Computed values

[BEEF-vdW] Ti2Ni [I4/mcm], (100) surface, 11.9 Å film: work function = 3.46 eV
[r2SCAN+SOC] Pt2Pd8Sn [P-1], neutral Pd vacancy (site 1 of 4), 33-atom cell, from the pure elements (remark: doubtful: it includes the strain energy of another functional's geometry): formation energy = 1.15 eV
[r²SCAN] H6AlO4I [C2/c], point defect Hg_Al, 1/4 substitution: substitution energy = 9.46 eV
[HSE06+D3(BJ)] Sn2Se3Te [Pmn2_1], sheet, layer number N = 1: calculated band gap = 0.56 eV
[r²SCAN] Hg2SiTe4(101) surface [I-42m], 16.7 Å thick film: calculated smallest direct gap = 1.357 eV
[r2SCAN+rVV10] Al2SnO5 [Cmcm], neutral point defect V_Sn, 48-atom supercell: net spin moment of the cell = 4 μB, largest spin moment on one atom = 0.815 μB
[HSE] RbHgTlCl6(11-20) surface [P312], 13.6 Å thick film: ionization energy = 8.34 eV
[GGA-PBEsol] ScAuSn(10-10) surface [P6_3mc], 7.8 Å thick film: density of states within about 0.2 eV of the Fermi level = 0.681 states/eV per atom
[r2SCAN+D3(BJ)] NbWSe4 [Cm]: density of states within about 0.4 eV of the Fermi level = 0.395 states/eV per atom
[HISS] Tl2Pb2Se3(110) surface [C2/m], 4.1 Å thick film: calculated band gap = 1.97 eV
[PET-OMat-S (machine-learned potential)] HgZn3S3Te [P3m1], P substituting for S (next to 3 Hg and 1 Zn), 1 in 12: substitution energy = 1.02 eV
[GGA-PBEsol] high-temperature hexagonal BaAl2O4, point defect Cd_Al, 1/12 substitution: net spin moment of the cell = 1 μB, largest spin moment on one atom = 0.145 μB
[GGA-PBEsol] Ga5PAs4 [Imm2], (100) surface, 6.0 Å film: ionization energy = 5.07 eV
[GGA-PBEsol] USiSe(100) surface [I4/mmm], 5.8 Å thick film: surface energy = 1.52 J/m²
[r²SCAN] CaMg5Se6 [P31m]: hole mass (harmonic mean over directions) = 0.689 m_e
[WC] Mg2In7(0001) surface [P-31m], 21.9 Å thick film (remark: doubtful: it includes the strain energy of another functional's geometry): surface energy = 0.64 J/m²
[HSE] SnGeSeTe(010) surface [R3m], 6.3 Å thick film: ionization energy = 4.69 eV
[HISS] SrCu2As2, (100) film, approximately 11 Å thick, indexed in the unit cell of the ordered structure: calculated band gap = 0.00 eV
[MACE-MPA-0 (machine-learned potential)] PdSeS [P2_13]: elastic Debye temperature = 235.8 K
[r²SCAN] KAgLa2Cd2F12 [P-6]: formation energy = -3.29 eV per atom
[SevenNet-l3i5 (machine-learned potential)] Ag3Cu [P4/mmm]: formation energy = 0.05 eV per atom
[PET-OMat-S (machine-learned potential)] Hg2MgBe2Se3Te2 [Cm]: formation energy = -0.44 eV per atom
[r²SCAN] PdAl3 [Pnma], point defect Ge_Al (9-fold site), 1/24 substitution: lattice constant a = 6.626 Å, lattice constant b = 7.825 Å, lattice constant c = 5.016 Å, mean distance from the doped site to its 9 nearest neighbours = 2.785 Å, change in volume per atom = 0.275 %
[HSE] Ba3SrHf2Se8 [Pm]: volume = 33.2 Å³ per atom
[r²SCAN] InSbSe3, point defect Hg_In in a sheet, 1/4 substitution (remark: doubtful): work function = 5.51 eV
[r²SCAN] AuTlS2 [P4/mbm]: lattice constant a = 7.587 Å, lattice constant c = 3.502 Å
[GGA-PBEsol] Pt4Ni3Sn(100) surface [I4/mmm], 5.8 Å thick film: surface energy = 2.08 J/m²
[HSE] SrAg2Te2(11-20) surface [P-3m1], 6.9 Å thick film: ionization energy = 4.79 eV
[HSE] antifluorite Mg2C(111) surface, 12.5 Å thick film: ionization energy = 3.24 eV
[r²SCAN] GeSi2 [I41/amd], neutral H interstitial, 30-atom cell, Ge-rich: formation energy = 1.71 eV
[HSE] HfGeO4 [I4_1/a]: calculated widest gap near the Fermi level = 6.231 eV, calculated gap between filled and empty levels = 6.231 eV
[BEEF-vdW] Ba3CaIr2O9 [P-3m1]: density of states within about 0.4 eV of the Fermi level = 0.406 states/eV per atom, spin polarisation near the Fermi level = -7.76 %, largest spin moment on one atom = 1.099 μB